First-principles data

We ran GW (G0W0 from r2SCAN) on BaBe2N2 (I4/mcm) (start: r²SCAN) and found that its calculated E_gap is 2.71 eV. When orthorhombic SnLuKO4 (Pnma) is calculated with HSE, the calculated E_gap is 3.67 eV. We ran r²SCAN on tetragonal Pd6EuLa (P4/mmm) and found that its calculated E_gap is 0.00 eV. We ran HSE on sanmartinite (zinc tungstate) and found that its calculated E_gap is 4.41 eV. In experiments on Sn2S3 (Pnma), the band gap is 1.1 eV (single crystal, 300 K, indirect, XPS and IPES). When ottemannite tin sesquisulfide is calculated with HSE, the calculated E_gap is 1.24 eV. When Li2SrCaH6 (Fm-3m) is calculated with HSE, the calculated E_gap is 2.49 eV. When Heusler InTiCu2 (Fm-3m) is calculated with r²SCAN, the calculated E_gap is 0.00 eV. When trigonal Y2O2Te (yttrium oxytelluride) (P-3m1) is calculated with HSE, the calculated E_gap is 1.47 eV. When tetragonal AlNaTe2 (I4/mcm) is calculated with HSE, the calculated E_gap is 2.02 eV. We ran r²SCAN on tetragonal Pb2PtHf4Na (I4/mcm) and found that its calculated E_gap is 0.00 eV. We ran HSE on orthorhombic LaInO3 (Pnma) and found that its calculated E_gap is 4.31 eV. When H-lanthanum borate is calculated with HSE, the calculated E_gap is 6.26 eV. We ran HSE on tetragonal BaNa2SiTe4 (I-42m) and found that its calculated E_gap is 1.27 eV. When cubic AlZnCu6 (Fm-3m) is calculated with r²SCAN, the calculated E_gap is 0.00 eV. We ran r²SCAN on cubic BeRu3Pa (Pm-3m) (non-spin-polarized) and found that its calculated E_gap is 0.00 eV. When hexagonal CuAcSi (P6_3/mmc) is calculated with GGA-PBEsol, the calculated E_gap is 0.00 eV. We ran evGW0 on CoRhO3 (R-3) and found that its calculated E_gap is 1.68 eV. We ran HSE06+D3 on KLiZnO2 (C2/m) and found that its calculated E_gap is 4.05 eV. We ran DD-r2SCANH with spin-orbit coupling on CuGaCl4 (P-43n) and found that its calculated E_gap is 6.47 eV. We ran r²SCAN on danburite (CaSi2B2O8) and found that its calculated E_gap is 6.48 eV. When Hf2NS2 (R-3m) is calculated with r²SCAN, the calculated E_gap is 0.00 eV. Experimentally, FeSi2 (β, Cmce) has a band gap of 0.85 eV (direct). We ran r²SCAN on FeSi2 (Fm-3m) and found that its calculated E_gap is 0.00 eV. Experimentally, TlI (Cmcm) has a band gap of 2.8 eV. We ran HSE on CsCl-type thallium iodide (Pm-3m) and found that its calculated E_gap is 2.21 eV. We ran r²SCAN on tetragonal AlZrSb (P4/nmm) and found that its calculated E_gap is 0.00 eV. When monoclinic NbAlCa2O6 (P2_1/c) is calculated with DD-r2SCANH with spin-orbit coupling, the calculated E_gap is 6.05 eV. When cubic sodium tungstate is calculated with GW (G0W0 from r2SCAN), the calculated E_gap is 7.87 eV. When scheelite-type yttrium arsenate is calculated with r²SCAN, the calculated E_gap is 4.91 eV. When trigonal ReSiN3 (P-3m1) is calculated with HSE, the calculated E_gap is 0.00 eV. When orthorhombic YAsTe (Cmcm) is calculated with GGA-PBE, the calculated E_gap is 0.00 eV. We ran HSE on weberite lead antimonate (Ima2) and found that its calculated E_gap is 3.19 eV. We ran r2SCAN+rVV10 on monoclinic TlPO3 (thallium metaphosphate) (P2_1) and found that its calculated E_gap is 4.18 eV. When tetragonal CaCsSb (P4/nmm) is calculated with DD-RSH-CAM with spin-orbit coupling, the calculated E_gap is 2.69 eV.